| Crystal | Symmetry | Case | Functional | Magnetic moment [μ_B/atom] |
|---|---|---|---|---|
| Pt5NiCu4 | P4/mmm | (110) surface, 7.7 Å film | DFT (PBEsol) | 0.12 |